Computed values

Crystal	Symmetry	Case	Theory	Remark	Result
Cs2CuF6	I4/mmm	(100) surface, ending in 2 F over Cs2CuF2, from the bulk band edges	r2SCAN	-	ionization energy 7.86 eV
monoclinic HfO2	-	V_Hf-mediated Sr_Hf diffusion, -6 charge state	HSE06	The guest and the vacancy have formal charges of one sign, so they may repel, and be kept together only by the definition; this method missed its lab check	barrier height for (1 0 0) in-plane migration 3.16 eV
Pb4Zr3TiO12	Cm	O vacancy, site 2a at 0.2 0 0.1	r2SCAN with HSE06 band edges	further charges may be stable; The perfect crystal gains by a distortion that a defect or a carrier set off in another calculation, so it is probably unstable at 0 K, and these numbers are for the undistorted form	transition level ε(2+/0) measured from the VBM 2.80 eV; transition level ε(2+/0) measured down from the CBM 1.18 eV
Ag2Cr2GeS6	C2/m, monoclinic	(13-1) surface, top layer 3 S, then Ag2Cr2Ge, from the bulk band edges	r2SCAN	-	ionization energy 5.96 eV
Tm2Cu2In	P4/mbm, tetragonal	(110) surface, top layer a half-occupied layer of In, then Tm	r2SCAN	-	displacement of surface indium atoms away from the middle of the slab -0.17 Å
delafossite CuGaO2	-	C at the O position	r2SCAN with HSE06 band edges	-	full width at half maximum of the emission band at room temperature for electron capture at charge 0 0.43 eV
tetragonal BaTiO3	P4mm	Cl on O's site, site 1b at 0.5 0.5 0.04	HSE06	further charges may be stable; By its imaginary polar vibration the perfect crystal would distort at 0 K, and these numbers are for the undistorted form	free-to-bound emission linewidth at room temperature (hole capture in charge state 0) 0.59 eV
β-TaON	P21/c	interstitial N	HSE06	further charges may be stable	transition level ε(3+/+) measured from the VBM 0.74 eV; transition level ε(3+/+) measured down from the CBM 2.41 eV; transition level ε(+/-) measured from the VBM 1.84 eV; transition level ε(+/-) measured down from the CBM 1.31 eV; transition level ε(-/3-) measured from the VBM 3.08 eV; transition level ε(-/3-) measured down from the CBM 0.07 eV
SrZnAs0.233Sb0.767F	P4/nmm	random alloy	r2SCAN	-	enthalpy of formation -2.01 eV/atom
SnS2	Fd-3m	O on S's site	r2SCAN with HSE06 band edges	-	E_ZPL (electron capture, initial charge +1) 1.84 eV; Franck–Condon relaxation energy on electron trapping by the +1 charge state 0.50 eV; average vibrational quantum for electron capture by a centre of charge +1 27 meV; S (Huang–Rhys, lower bound) for e⁻ capture at q = +1 18.7; classical barrier height E_b for radiationless electron capture at defect charge +1 0.91 eV; PL band maximum ħω_max for radiative capture of a CBM electron in charge state +1 1.35 eV
MgCd3S4	P-43m	S on Cd's site	r2SCAN+rVV10 with HSE06 band edges	-	number of unpaired spins in charge state +2 0.00; number of unpaired spins in charge state +1 1; number of unpaired spins in charge state 0 0.00; number of unpaired spins in charge state -1 1; number of unpaired spins in charge state -2 0.00
Ca2SbF	Cmce, orthorhombic	(010) surface, top layer F, then Ca	r2SCAN+rVV10	-	surface energy γ 0.33 J/m²
Mg2HgZnSe4	I-42m	(110) surface, ending in Se over 2 Mg, from the bulk band edges	r2SCAN+rVV10	-	ionization energy 5.96 eV
BiRhS	P213, cubic	H in an interstitial position, under the most favorable growth conditions for the defect	r2SCAN with HSE06 band edges	-	formation energy with the Fermi level at midgap 1.36 eV
ordered Sr0.75Ca0.25O	Cmmm, orthorhombic	Li at the Ca position, under the most favorable growth conditions for the defect	r2SCAN with HSE06 band edges	-	defect formation energy ΔH_D,q (q = +2, E_F = E_V) 1.34 eV; defect formation energy ΔH_D,q (q = 0, E_F = E_V) 1.70 eV; defect formation energy ΔH_D,q (q = -1, E_F = E_V) 2.62 eV
EuNiGe2	Cmcm	(010) surface, ending in Ge over Eu	r2SCAN	-	work function φ 4.55 eV
Nd4PmTm3Se8	R-3m	neutral Nd vacancy, site 9e at 0.5 0 0, Nd-rich	r2SCAN+rVV10	-	energy of formation 1.11 eV
AgGaSeS	I212121	S vacancy	r2SCAN with HSE06 band edges	-	zero-phonon line (ZPL) for hole capture at q = -1 1.47 eV; relaxation energy for hole capture in charge state -1 0.21 eV; average phonon energy ⟨ħω⟩ for hole trapping at a defect of charge -1 22 meV; lower bound on the HR factor for hole capture at charge -1 9.4; classical hole capture barrier (q = -1) 1.88 eV; peak photon energy emitted if hole capture by the -1 charge state is radiative 1.26 eV
FeC6H2O4N2·2H2O	P-1, triclinic	(100) surface, top layer H (out of H2O), then HO (out of H2O) and O	r2SCAN+rVV10	-	local magnetic moment of the topmost Fe atoms 3.61 μ_B
Sr3CaHf4O12	Pm, monoclinic	Fe at the Hf position, on the 2c site with fractional coordinates (0.49, 0.25, 0.97)	HSE06	-	transition level ε(2+/+) measured from the VBM 0.23 eV; transition level ε(2+/+) measured down from the CBM 5.68 eV; transition level ε(+/0) measured from the VBM 1.08 eV; transition level ε(+/0) measured down from the CBM 4.82 eV; transition level ε(0/-) measured from the VBM 1.15 eV; transition level ε(0/-) measured down from the CBM 4.75 eV
Ca2Bi2Se5	P-3m1, trigonal	Bi-site vacancy, under the most favorable growth conditions for the defect	r2SCAN+rVV10 with HSE06 band edges	further charges may be stable	formation energy with the Fermi level at midgap 1.22 eV
Mg0.938Sn0.062O	Fm-3m	random alloy	r2SCAN	-	enthalpy of formation -2.76 eV/atom
In3SeS3	I-43m, cubic	(100) surface, top layer S, then In3SeS2	r2SCAN	-	surface energy γ 0.25 J/m²
GaVO4	C2/m, monoclinic	Cl at the O position, 4i site at (0.14, 0, 1.0)	r2SCAN with HSE06 band edges	further charges may be stable	transition level ε(+/0) measured from the VBM 2.49 eV; transition level ε(+/0) measured down from the CBM 1.22 eV